Relaxed structures from a DFT study of atomic Cl adsorbed on Ru/Si-terminated CsCl-type RuSi(110) precovered with 8.2 Cl per nm²

They can include metastable forms and reference structures, such as a clean host or a free molecule. Learned potentials proposed many of the starting structures, and made any amorphous part.

A slab (Cl9Ru32Si32), relaxed in rev-vdW-DF2 with the first 32 atoms held:
73
Lattice="10.1525 0 0 -3.3842 9.5719 0 0 0 22.5" pbc="T T F"
Ru 0.846 1.196 6
Si 3.384 1.196 6
Ru 5.922 1.196 6
Si 8.46 1.196 6
Si 0 3.59 6
Ru 2.538 3.59 6
Si 5.076 3.59 6
Ru 7.614 3.59 6
Ru -0.846 5.982 6
Si 1.692 5.982 6
Ru 4.23 5.982 6
Si 6.768 5.982 6
Si -1.692 8.375 6
Ru 0.846 8.375 6
Si 3.384 8.375 6
Ru 5.922 8.375 6
Si 0 0 8.072
Ru 2.538 0 8.072
Si 5.076 0 8.072
Ru 7.614 0 8.072
Ru -0.846 2.393 8.072
Si 1.692 2.393 8.072
Ru 4.23 2.393 8.072
Si 6.768 2.393 8.072
Si -1.692 4.786 8.072
Ru 0.846 4.786 8.072
Si 3.384 4.786 8.072
Ru 5.922 4.786 8.072
Ru -2.538 7.179 8.072
Si 0 7.179 8.072
Ru 2.538 7.179 8.072
Si 5.076 7.179 8.072
Ru 0.849 1.17 10.047
Ru 2.53 3.609 10.02
Ru 4.237 5.98 10.035
Si 5.067 3.583 10.116
Ru 7.646 3.573 10.101
Ru -0.883 6.012 10.075
Si 1.689 6.011 10.12
Ru 0.805 8.421 10.095
Ru 5.939 8.387 10.084
Ru 6.001 1.124 10.186
Si 3.303 1.227 10.206
Si 8.517 1.17 10.231
Si 0.04 3.572 10.189
Si 6.734 5.997 10.214
Si -1.71 8.38 10.217
Si 3.465 8.366 10.222
Ru -0.706 2.424 12.14
Ru 4.179 2.463 12.076
Ru 5.867 4.709 12.084
Si 3.352 4.797 12.081
Ru 0.883 4.864 12.061
Ru 2.551 7.188 12.055
Ru 2.502 0.031 12.237
Si 4.934 0.035 12.184
Si 6.86 2.354 12.165
Ru 7.568 7.121 12.22
Si 8.43 4.787 12.287
Si -0.09 7.227 12.293
Si -3.346 9.558 12.313
Ru 4.342 9.553 12.344
Si 4.947 6.923 12.843
Si 1.814 2.597 12.887
Cl 5.668 3.045 14.101
Cl 2.568 9.411 14.136
Cl 8.808 3.756 14.25
Cl 0.786 6.454 14.186
Cl 9.203 0.193 14.367
Cl 7.615 6.868 14.559
Cl -0.637 9.565 14.582
Cl 1.894 3.077 14.934
Cl 4.403 6.587 14.864

A slab (Cl9Ru32Si32), relaxed in rev-vdW-DF2 with the first 32 atoms held:
73
Lattice="10.1525 0 0 -3.3842 9.5719 0 0 0 22.5" pbc="T T F"
Ru 0.846 1.196 6
Si 3.384 1.196 6
Ru 5.922 1.196 6
Si 8.46 1.196 6
Si 0 3.59 6
Ru 2.538 3.59 6
Si 5.076 3.59 6
Ru 7.614 3.59 6
Ru -0.846 5.982 6
Si 1.692 5.982 6
Ru 4.23 5.982 6
Si 6.768 5.982 6
Si -1.692 8.375 6
Ru 0.846 8.375 6
Si 3.384 8.375 6
Ru 5.922 8.375 6
Si 0 0 8.072
Ru 2.538 0 8.072
Si 5.076 0 8.072
Ru 7.614 0 8.072
Ru -0.846 2.393 8.072
Si 1.692 2.393 8.072
Ru 4.23 2.393 8.072
Si 6.768 2.393 8.072
Si -1.692 4.786 8.072
Ru 0.846 4.786 8.072
Si 3.384 4.786 8.072
Ru 5.922 4.786 8.072
Ru -2.538 7.179 8.072
Si 0 7.179 8.072
Ru 2.538 7.179 8.072
Si 5.076 7.179 8.072
Ru 4.206 5.968 10.017
Ru 5.923 8.382 10.006
Ru 0.888 1.219 10.055
Ru 5.901 1.157 10.055
Ru 7.62 3.547 10.09
Ru 2.505 3.602 10.109
Si 5.09 3.608 10.13
Ru 0.781 8.37 10.08
Si 8.484 1.141 10.203
Si 3.388 1.191 10.187
Si -0.003 3.559 10.224
Ru -0.832 5.949 10.157
Si 1.682 5.961 10.157
Si 6.748 6.04 10.178
Si 3.407 8.345 10.169
Si -1.762 8.435 10.23
Ru 5.921 4.834 12.049
Ru 9.314 2.279 12.125
Ru 4.325 2.438 12.082
Ru 2.525 7.1 12.059
Si -0.088 7.314 12.142
Ru 4.222 9.461 12.115
Ru 2.571 0.051 12.229
Si 1.684 2.333 12.247
Si 6.773 2.383 12.243
Si 3.445 4.822 12.217
Ru 7.518 7.244 12.165
Ru 0.831 4.723 12.256
Si -1.702 4.835 12.289
Si 5.096 0.102 12.377
Si 5.048 7.173 12.784
Si 6.678 9.49 12.925
Cl 0.91 6.613 14.049
Cl 7.769 2.68 14.238
Cl 4.287 3.698 14.217
Cl 1.157 3.3 14.272
Cl 7.987 5.965 14.286
Cl 2.771 9.489 14.296
Cl 2.874 0.083 14.569
Cl 4.767 6.865 14.853
Cl 9.865 0.122 14.997

A slab (Cl9Ru32Si32), relaxed in rev-vdW-DF2 with the first 32 atoms held:
73
Lattice="10.1525 0 0 -3.3842 9.5719 0 0 0 22.5" pbc="T T F"
Ru 0.846 1.196 6
Si 3.384 1.196 6
Ru 5.922 1.196 6
Si 8.46 1.196 6
Si 0 3.59 6
Ru 2.538 3.59 6
Si 5.076 3.59 6
Ru 7.614 3.59 6
Ru -0.846 5.982 6
Si 1.692 5.982 6
Ru 4.23 5.982 6
Si 6.768 5.982 6
Si -1.692 8.375 6
Ru 0.846 8.375 6
Si 3.384 8.375 6
Ru 5.922 8.375 6
Si 0 0 8.072
Ru 2.538 0 8.072
Si 5.076 0 8.072
Ru 7.614 0 8.072
Ru -0.846 2.393 8.072
Si 1.692 2.393 8.072
Ru 4.23 2.393 8.072
Si 6.768 2.393 8.072
Si -1.692 4.786 8.072
Ru 0.846 4.786 8.072
Si 3.384 4.786 8.072
Ru 5.922 4.786 8.072
Ru -2.538 7.179 8.072
Si 0 7.179 8.072
Ru 2.538 7.179 8.072
Si 5.076 7.179 8.072
Ru 5.922 1.19 10.007
Ru 7.638 3.604 10.017
Ru 0.91 1.201 10.08
Ru -0.812 5.969 10.111
Ru 4.224 6.024 10.09
Si 6.755 5.964 10.13
Ru 0.803 8.353 10.054
Ru 5.943 8.414 10.055
Si 3.454 1.137 10.23
Si 8.437 1.226 10.169
Si 5.097 3.531 10.178
Si 0.012 3.611 10.157
Ru 2.526 3.621 10.155
Si 1.696 6.012 10.223
Si -1.697 8.381 10.187
Si 3.36 8.43 10.203
Ru 5.924 4.738 12.049
Ru 7.623 0.11 12.115
Si 1.778 2.259 12.143
Ru -0.834 2.472 12.059
Ru 7.519 7.133 12.081
Ru 2.53 7.293 12.124
Ru 4.326 2.328 12.166
Si 8.401 4.749 12.213
Si 0.008 7.239 12.247
Si 5.07 7.188 12.242
Ru -0.88 9.521 12.229
Si 3.396 4.734 12.293
Ru 0.866 4.845 12.256
Si 6.748 9.47 12.377
Si 6.795 2.397 12.785
Si 5.166 0.081 12.925
Cl 0.778 2.955 14.051
Cl 7.553 5.87 14.215
Cl 4.072 6.891 14.238
Cl 9.073 0.08 14.295
Cl 3.855 3.603 14.29
Cl 0.532 6.271 14.271
Cl -1.182 9.486 14.569
Cl 7.079 2.704 14.854
Cl 1.979 9.449 14.998

A slab (Cl9Ru32Si32), relaxed in rev-vdW-DF2 with the first 32 atoms held:
73
Lattice="10.1525 0 0 -3.3842 9.5719 0 0 0 22.5" pbc="T T F"
Ru 0.846 1.196 6
Si 3.384 1.196 6
Ru 5.922 1.196 6
Si 8.46 1.196 6
Si 0 3.59 6
Ru 2.538 3.59 6
Si 5.076 3.59 6
Ru 7.614 3.59 6
Ru -0.846 5.982 6
Si 1.692 5.982 6
Ru 4.23 5.982 6
Si 6.768 5.982 6
Si -1.692 8.375 6
Ru 0.846 8.375 6
Si 3.384 8.375 6
Ru 5.922 8.375 6
Si 0 0 8.072
Ru 2.538 0 8.072
Si 5.076 0 8.072
Ru 7.614 0 8.072
Ru -0.846 2.393 8.072
Si 1.692 2.393 8.072
Ru 4.23 2.393 8.072
Si 6.768 2.393 8.072
Si -1.692 4.786 8.072
Ru 0.846 4.786 8.072
Si 3.384 4.786 8.072
Ru 5.922 4.786 8.072
Ru -2.538 7.179 8.072
Si 0 7.179 8.072
Ru 2.538 7.179 8.072
Si 5.076 7.179 8.072
Ru 2.541 3.563 10.047
Ru 4.222 6.002 10.02
Ru 5.929 8.373 10.035
Ru 0.863 1.209 10.084
Ru 5.881 1.242 10.095
Ru -0.814 5.966 10.101
Si 6.759 5.976 10.116
Ru 0.809 8.405 10.075
Si 3.381 8.404 10.12
Si 3.366 1.201 10.217
Si 8.541 1.187 10.223
Ru 7.693 3.517 10.186
Si 0.057 3.563 10.231
Si 4.995 3.62 10.206
Si 1.732 5.965 10.189
Si -1.727 8.389 10.214
Ru 7.628 0.009 12.055
Ru 0.986 4.816 12.139
Ru 5.87 4.856 12.076
Ru 7.559 7.102 12.084
Si 5.044 7.19 12.081
Ru 2.574 7.257 12.061
Ru 4.194 2.425 12.237
Si 6.626 2.429 12.184
Si -1.601 4.747 12.165
Ru -0.893 9.514 12.22
Si 4.986 0.048 12.293
Ru -0.735 2.374 12.344
Si 1.73 2.38 12.313
Si -0.03 7.18 12.287
Si 6.639 9.315 12.844
Si 3.505 4.99 12.888
Cl 7.644 2.231 14.136
Cl 7.359 5.436 14.101
Cl 2.478 8.846 14.186
Cl 0.347 6.149 14.25
Cl 0.743 2.586 14.367
Cl 4.44 2.386 14.582
Cl -0.845 9.261 14.559
Cl 3.585 5.47 14.934
Cl 6.097 8.979 14.864

A slab (Cl9Ru32Si32), relaxed in rev-vdW-DF2 with the first 32 atoms held:
73
Lattice="10.1525 0 0 -3.3842 9.5719 0 0 0 22.5" pbc="T T F"
Ru 0.846 1.196 6
Si 3.384 1.196 6
Ru 5.922 1.196 6
Si 8.46 1.196 6
Si 0 3.59 6
Ru 2.538 3.59 6
Si 5.076 3.59 6
Ru 7.614 3.59 6
Ru -0.846 5.982 6
Si 1.692 5.982 6
Ru 4.23 5.982 6
Si 6.768 5.982 6
Si -1.692 8.375 6
Ru 0.846 8.375 6
Si 3.384 8.375 6
Ru 5.922 8.375 6
Si 0 0 8.072
Ru 2.538 0 8.072
Si 5.076 0 8.072
Ru 7.614 0 8.072
Ru -0.846 2.393 8.072
Si 1.692 2.393 8.072
Ru 4.23 2.393 8.072
Si 6.768 2.393 8.072
Si -1.692 4.786 8.072
Ru 0.846 4.786 8.072
Si 3.384 4.786 8.072
Ru 5.922 4.786 8.072
Ru -2.538 7.179 8.072
Si 0 7.179 8.072
Ru 2.538 7.179 8.072
Si 5.076 7.179 8.072
Ru 2.514 3.575 10.017
Ru 4.23 5.989 10.006
Ru 0.812 1.21 10.11
Si 3.398 1.215 10.13
Ru 5.929 1.153 10.09
Ru -0.91 5.978 10.08
Ru 0.825 8.336 10.055
Ru 5.964 8.398 10.055
Si 8.457 1.166 10.224
Si -0.011 3.568 10.156
Si 5.055 3.647 10.178
Ru 7.627 3.557 10.156
Si 1.715 5.952 10.169
Si 6.698 6.042 10.23
Si 3.408 8.32 10.204
Si -1.688 8.369 10.187
Ru 4.228 2.441 12.049
Ru 2.634 0.045 12.082
Ru 0.833 4.707 12.059
Si 8.373 4.92 12.143
Ru 2.53 7.068 12.115
Ru 4.239 9.458 12.126
Si 1.752 2.429 12.215
Ru 5.826 4.85 12.166
Ru -2.505 7.23 12.229
Si 6.761 9.512 12.246
Si 1.698 9.562 12.242
Ru 9.289 2.332 12.256
Si 6.757 2.444 12.292
Si 0.02 7.28 12.377
Si 3.356 4.78 12.785
Si 4.986 7.096 12.925
Cl -0.78 4.222 14.049
Cl 6.078 0.288 14.239
Cl 2.597 1.305 14.216
Cl 9.618 0.907 14.271
Cl 6.297 3.574 14.289
Cl 1.079 7.098 14.296
Cl -2.203 7.264 14.569
Cl 3.074 4.472 14.854
Cl 4.788 7.3 14.998

A slab (Cl9Ru32Si32), relaxed in rev-vdW-DF2 with the first 32 atoms held:
73
Lattice="10.1525 0 0 -3.3842 9.5719 0 0 0 22.5" pbc="T T F"
Ru 0.846 1.196 6
Si 3.384 1.196 6
Ru 5.922 1.196 6
Si 8.46 1.196 6
Si 0 3.59 6
Ru 2.538 3.59 6
Si 5.076 3.59 6
Ru 7.614 3.59 6
Ru -0.846 5.982 6
Si 1.692 5.982 6
Ru 4.23 5.982 6
Si 6.768 5.982 6
Si -1.692 8.375 6
Ru 0.846 8.375 6
Si 3.384 8.375 6
Ru 5.922 8.375 6
Si 0 0 8.072
Ru 2.538 0 8.072
Si 5.076 0 8.072
Ru 7.614 0 8.072
Ru -0.846 2.393 8.072
Si 1.692 2.393 8.072
Ru 4.23 2.393 8.072
Si 6.768 2.393 8.072
Si -1.692 4.786 8.072
Ru 0.846 4.786 8.072
Si 3.384 4.786 8.072
Ru 5.922 4.786 8.072
Ru -2.538 7.179 8.072
Si 0 7.179 8.072
Ru 2.538 7.179 8.072
Si 5.076 7.179 8.072
Ru 5.914 1.216 10.02
Ru 7.621 3.587 10.035
Ru 0.849 8.349 10.047
Ru 0.878 1.18 10.101
Si 8.451 1.19 10.116
Ru 2.501 3.619 10.075
Si 5.073 3.618 10.121
Ru -0.829 5.994 10.084
Ru 4.189 6.028 10.095
Si 3.424 1.179 10.189
Si -0.035 3.603 10.214
Si 1.674 5.987 10.217
Si 6.849 5.973 10.222
Si -1.635 8.349 10.231
Ru 6.001 8.303 10.186
Si 3.303 8.406 10.206
Ru 2.678 0.031 12.14
Ru 7.562 0.07 12.076
Ru 9.251 2.316 12.084
Si 6.736 2.404 12.081
Ru 4.267 2.471 12.061
Ru 5.936 4.795 12.055
Ru 0.8 4.728 12.22
Ru 2.502 7.21 12.237
Si 4.934 7.214 12.184
Si -3.293 9.533 12.165
Si 1.662 2.394 12.287
Si 3.294 4.834 12.294
Ru -2.426 7.16 12.345
Si 0.038 7.165 12.314
Si 8.331 4.529 12.844
Si 5.198 0.204 12.887
Cl 9.053 0.653 14.101
Cl 5.953 7.018 14.136
Cl 2.041 1.363 14.25
Cl 4.171 4.061 14.186
Cl -0.95 7.372 14.367
Cl 0.846 4.475 14.559
Cl 2.748 7.171 14.582
Cl 5.278 0.683 14.934
Cl 7.787 4.195 14.864

A slab (Cl9Ru32Si32), relaxed in rev-vdW-DF2 with the first 32 atoms held:
73
Lattice="10.1525 0 0 -3.3842 9.5719 0 0 0 22.5" pbc="T T F"
Ru 0.846 1.196 6
Si 3.384 1.196 6
Ru 5.922 1.196 6
Si 8.46 1.196 6
Si 0 3.59 6
Ru 2.538 3.59 6
Si 5.076 3.59 6
Ru 7.614 3.59 6
Ru -0.846 5.982 6
Si 1.692 5.982 6
Ru 4.23 5.982 6
Si 6.768 5.982 6
Si -1.692 8.375 6
Ru 0.846 8.375 6
Si 3.384 8.375 6
Ru 5.922 8.375 6
Si 0 0 8.072
Ru 2.538 0 8.072
Si 5.076 0 8.072
Ru 7.614 0 8.072
Ru -0.846 2.393 8.072
Si 1.692 2.393 8.072
Ru 4.23 2.393 8.072
Si 6.768 2.393 8.072
Si -1.692 4.786 8.072
Ru 0.846 4.786 8.072
Si 3.384 4.786 8.072
Ru 5.922 4.786 8.072
Ru -2.538 7.179 8.072
Si 0 7.179 8.072
Ru 2.538 7.179 8.072
Si 5.076 7.179 8.072
Ru 0.872 1.203 10.047
Ru 4.235 5.977 10.034
Ru 5.902 8.377 10.021
Ru 5.881 1.221 10.075
Ru 2.533 3.57 10.083
Ru 7.64 3.564 10.1
Si 6.772 5.994 10.116
Ru 0.789 8.398 10.095
Si 3.356 8.368 10.121
Si 3.373 1.212 10.217
Si 8.49 1.165 10.189
Si 0.044 3.545 10.231
Si 5.052 3.618 10.213
Ru -0.753 5.932 10.186
Si 1.728 5.91 10.221
Si -1.748 8.442 10.206
Ru 9.325 2.251 12.139
Ru 5.978 4.865 12.083
Ru 2.533 7.161 12.055
Si 5.055 7.206 12.081
Ru 7.531 7.205 12.076
Ru 4.169 9.511 12.061
Ru 2.498 0.024 12.237
Ru 4.27 2.458 12.22
Si -1.624 4.711 12.166
Si -0.081 7.302 12.183
Si 5.001 0.069 12.296
Si 1.718 2.362 12.314
Si 6.757 2.422 12.287
Ru 0.902 4.686 12.343
Si 3.583 4.99 12.841
Si 6.616 9.389 12.888
Cl 7.479 5.607 14.102
Cl 0.45 6.408 14.134
Cl 7.857 2.409 14.248
Cl 2.639 9.077 14.188
Cl 1.193 3.226 14.367
Cl 4.524 2.498 14.559
Cl -0.768 9.377 14.582
Cl 3.717 5.619 14.861
Cl 6.192 9.153 14.935

A slab (Cl9Ru32Si32), relaxed in rev-vdW-DF2 with the first 32 atoms held:
73
Lattice="10.1525 0 0 -3.3842 9.5719 0 0 0 22.5" pbc="T T F"
Ru 0.846 1.196 6
Si 3.384 1.196 6
Ru 5.922 1.196 6
Si 8.46 1.196 6
Si 0 3.59 6
Ru 2.538 3.59 6
Si 5.076 3.59 6
Ru 7.614 3.59 6
Ru -0.846 5.982 6
Si 1.692 5.982 6
Ru 4.23 5.982 6
Si 6.768 5.982 6
Si -1.692 8.375 6
Ru 0.846 8.375 6
Si 3.384 8.375 6
Ru 5.922 8.375 6
Si 0 0 8.072
Ru 2.538 0 8.072
Si 5.076 0 8.072
Ru 7.614 0 8.072
Ru -0.846 2.393 8.072
Si 1.692 2.393 8.072
Ru 4.23 2.393 8.072
Si 6.768 2.393 8.072
Si -1.692 4.786 8.072
Ru 0.846 4.786 8.072
Si 3.384 4.786 8.072
Ru 5.922 4.786 8.072
Ru -2.538 7.179 8.072
Si 0 7.179 8.072
Ru 2.538 7.179 8.072
Si 5.076 7.179 8.072
Ru 5.914 1.216 10.02
Ru 7.621 3.587 10.035
Ru 0.849 8.349 10.047
Ru 0.878 1.18 10.101
Si 8.451 1.19 10.116
Ru 2.501 3.619 10.075
Si 5.073 3.618 10.12
Ru -0.829 5.994 10.084
Ru 4.189 6.028 10.095
Si 3.424 1.179 10.189
Si -0.035 3.604 10.214
Si 1.674 5.987 10.217
Si 6.849 5.973 10.222
Si -1.635 8.349 10.231
Ru 6.001 8.303 10.186
Si 3.303 8.406 10.206
Ru 2.678 0.03 12.14
Ru 7.563 0.07 12.076
Ru 9.251 2.316 12.084
Si 6.736 2.404 12.08
Ru 4.267 2.471 12.061
Ru 5.935 4.795 12.055
Ru 0.799 4.728 12.22
Ru 2.502 7.21 12.237
Si 4.935 7.214 12.185
Si -3.293 9.533 12.165
Si 1.661 2.394 12.287
Si 3.294 4.834 12.293
Ru -2.427 7.16 12.344
Si 0.038 7.165 12.313
Si 8.331 4.53 12.843
Si 5.198 0.204 12.887
Cl 9.052 0.652 14.101
Cl 5.953 7.018 14.137
Cl 2.04 1.363 14.25
Cl 4.171 4.061 14.186
Cl -0.95 7.372 14.366
Cl 0.846 4.476 14.559
Cl 2.747 7.172 14.582
Cl 5.278 0.684 14.934
Cl 7.788 4.194 14.864

A slab (Cl9Ru32Si32), relaxed in rev-vdW-DF2 with the first 32 atoms held:
73
Lattice="10.1525 0 0 -3.3842 9.5719 0 0 0 22.5" pbc="T T F"
Ru 0.846 1.196 6
Si 3.384 1.196 6
Ru 5.922 1.196 6
Si 8.46 1.196 6
Si 0 3.59 6
Ru 2.538 3.59 6
Si 5.076 3.59 6
Ru 7.614 3.59 6
Ru -0.846 5.982 6
Si 1.692 5.982 6
Ru 4.23 5.982 6
Si 6.768 5.982 6
Si -1.692 8.375 6
Ru 0.846 8.375 6
Si 3.384 8.375 6
Ru 5.922 8.375 6
Si 0 0 8.072
Ru 2.538 0 8.072
Si 5.076 0 8.072
Ru 7.614 0 8.072
Ru -0.846 2.393 8.072
Si 1.692 2.393 8.072
Ru 4.23 2.393 8.072
Si 6.768 2.393 8.072
Si -1.692 4.786 8.072
Ru 0.846 4.786 8.072
Si 3.384 4.786 8.072
Ru 5.922 4.786 8.072
Ru -2.538 7.179 8.072
Si 0 7.179 8.072
Ru 2.538 7.179 8.072
Si 5.076 7.179 8.072
Ru 2.538 3.583 10.006
Ru 4.254 5.997 10.017
Ru 0.804 1.174 10.055
Ru 5.943 1.236 10.055
Ru 7.679 3.594 10.08
Ru 0.84 8.418 10.09
Si 3.37 8.357 10.13
Ru 5.956 8.362 10.11
Si 8.456 1.203 10.187
Si 3.361 1.252 10.204
Si 0.07 3.53 10.23
Si 5.053 3.62 10.169
Si 1.713 5.925 10.178
Ru -0.859 6.014 10.156
Si 6.779 6.004 10.156
Si -1.689 8.406 10.224
Ru 2.54 7.132 12.049
Ru 2.529 0.114 12.126
Ru 4.239 2.504 12.115
Si -1.605 4.652 12.143
Ru 5.935 4.865 12.059
Ru 4.135 9.527 12.082
Si 5.071 0.01 12.242
Si 0.007 0.06 12.246
Ru 9.274 2.342 12.23
Ru 0.943 4.722 12.165
Si 5.016 7.143 12.215
Si 0.011 7.129 12.292
Ru -2.521 7.24 12.256
Si 6.749 2.292 12.377
Si 3.412 4.792 12.785
Si 1.782 2.475 12.925
Cl 7.549 5.35 14.049
Cl 4.172 8.267 14.216
Cl 0.69 9.284 14.239
Cl 5.689 2.475 14.296
Cl 0.471 5.998 14.288
Cl -2.849 8.665 14.271
Cl 8.972 2.308 14.569
Cl 3.695 5.1 14.854
Cl 1.981 2.272 14.998

A slab (Cl8Ru32Si32), relaxed in rev-vdW-DF2 with the first 32 atoms held:
72
Lattice="10.1525 0 0 -3.3842 9.5719 0 0 0 22.5" pbc="T T F"
Ru 0.846 1.196 6
Si 3.384 1.196 6
Ru 5.922 1.196 6
Si 8.46 1.196 6
Si 0 3.59 6
Ru 2.538 3.59 6
Si 5.076 3.59 6
Ru 7.614 3.59 6
Ru -0.846 5.982 6
Si 1.692 5.982 6
Ru 4.23 5.982 6
Si 6.768 5.982 6
Si -1.692 8.375 6
Ru 0.846 8.375 6
Si 3.384 8.375 6
Ru 5.922 8.375 6
Si 0 0 8.072
Ru 2.538 0 8.072
Si 5.076 0 8.072
Ru 7.614 0 8.072
Ru -0.846 2.393 8.072
Si 1.692 2.393 8.072
Ru 4.23 2.393 8.072
Si 6.768 2.393 8.072
Si -1.692 4.786 8.072
Ru 0.846 4.786 8.072
Si 3.384 4.786 8.072
Ru 5.922 4.786 8.072
Ru -2.538 7.179 8.072
Si 0 7.179 8.072
Ru 2.538 7.179 8.072
Si 5.076 7.179 8.072
Ru 5.922 1.196 10.028
Ru 2.513 3.576 10.04
Ru 4.23 5.982 10.032
Ru 5.947 8.389 10.04
Ru 0.846 1.196 10.054
Si 3.39 1.198 10.143
Si 8.455 1.195 10.144
Ru 7.586 3.609 10.081
Ru -0.846 5.982 10.101
Ru 0.874 8.355 10.081
Si 0.006 3.613 10.157
Si 5.048 3.611 10.209
Si 6.702 5.985 10.25
Si -1.698 8.351 10.157
Si 3.412 8.353 10.209
Si 1.758 5.979 10.25
Ru 7.604 0.075 12.091
Ru 4.241 2.317 12.091
Ru 9.288 2.399 12.055
Ru 0.872 4.751 12.146
Ru 7.589 7.213 12.146
Ru -0.828 9.566 12.054
Si 1.71 2.453 12.203
Ru 5.82 4.757 12.203
Ru 2.641 7.207 12.204
Si 6.751 9.511 12.202
Si 6.766 2.409 12.329
Si 8.452 4.782 12.255
Si 0.008 7.182 12.255
Si 1.694 9.555 12.329
Si 3.352 4.887 12.888
Si 5.108 7.078 12.887
Cl 9.312 0.842 14.191
Cl 2.53 1.548 14.192
Cl -0.468 4.476 14.27
Cl -1.225 7.487 14.271
Cl 6.395 3.389 14.358
Cl 2.065 8.575 14.359
Cl 3.16 4.683 14.973
Cl 5.3 7.281 14.973
